Computed values

Within r²SCAN+rVV10, the Ag2HgS3SeSn (001) surface (Cm, monoclinic) (remark: may be polar) is found to have a surface formation energy of 0.96 J/m^2. the IrNbZn (11-21) surface (P-62m, hexagonal) was studied in r²SCAN, where its surface formation energy equals 2.04 J/m^2. Within r²SCAN, the HfZr3 (10-11) surface (P63/mmc, hexagonal) is found to have a surface formation energy of 1.91 J/m^2. Within r²SCAN, the BaCuLaTe3 (101) surface (Pnma, orthorhombic) is found to have a surface formation energy of 0.38 J/m^2. the Ga15Mo8O48Tl (001) surface (Fmm2, orthorhombic) was studied in r²SCAN, where its surface formation energy equals 1.16 J/m^2. Within r²SCAN+rVV10, the GdRhTe (101) surface (Pnma, orthorhombic) is found to have a surface formation energy of 0.90 J/m^2. the Nb4W5 (114) surface (I4/mmm, tetragonal) was studied in r²SCAN, where its surface formation energy equals 3.27 J/m^2. Within r²SCAN+U, the (010) surface of Li2MnW2O8 (P-1) is found to have a surface formation energy of 0.84 J/m^2. the Fe4GaMn (011) surface (P-1, triclinic) was studied in r²SCAN, where its surface formation energy equals 2.17 J/m^2. Within r²SCAN, the Al15CrO48Y16 (120) surface (P-1, triclinic) is found to have a surface formation energy of 1.68 J/m^2. Within r²SCAN, the CaIn2O4 (331) surface (Fd-3m, cubic) (remark: may be polar) is found to have a surface formation energy of 1.44 J/m^2. Within r²SCAN, the (11-20) surface of SmMgPt (P-62m) is found to have a surface formation energy of 1.05 J/m^2. the F48In8P7Rh (10-1) surface (P1, triclinic) was studied in r²SCAN (remark: perhaps lowered by a distortion), where its surface formation energy equals 0.12 J/m^2. Within r²SCAN, the Fe3Ir8 (112) surface (C2/m, monoclinic) is found to have a surface formation energy of 2.53 J/m^2. Within r²SCAN, the GaZn3Zr2 (11-20) surface (R-3m, rhombohedral) is found to have a surface formation energy of 1.74 J/m^2. the AuO (100) surface (C2/m, monoclinic) was studied in r²SCAN, where its surface formation energy equals 0.12 J/m^2. Within r²SCAN, the AuTa (101) surface (P4/mmm, tetragonal) is found to have a surface formation energy of 1.88 J/m^2. Within r²SCAN+rVV10, the Al5Sb3Te3 (111) surface (Cm, monoclinic) (remark: may be polar) is found to have a surface formation energy of 0.73 J/m^2. Within r²SCAN, the CaMgZn (110) surface (Amm2, orthorhombic) is found to have a surface formation energy of 0.75 J/m^2. Within r²SCAN+rVV10, the F6HfK2 (101) surface (C2/c, monoclinic) is found to have a surface formation energy of 0.45 J/m^2. Within r²SCAN, the BeLa3S7Sc (11-20) surface (P63, hexagonal) is found to have a surface formation energy of 0.76 J/m^2. Within r²SCAN, the Mg7O12SnZn4 (0001) surface (P3m1, trigonal) (remark: may be polar) is found to have a surface formation energy of 0.60 J/m^2. Within r²SCAN+rVV10, the (01-12) surface of YScO2 (R-3m) is found to have a surface formation energy of 1.05 J/m^2. the Au4GeMg5 (101) surface (C2/m, monoclinic) was studied in r²SCAN, where its surface formation energy equals 0.83 J/m^2.